{"compound": "TeSe3O8", "space_group": "Pm", "method": "rVV10", "remark": "doubtful: the cell and its end members may not have kept one structure", "energy of mixing from SeO2 and TeO2 in the Pmc21 structure [meV/atom]": 0.688}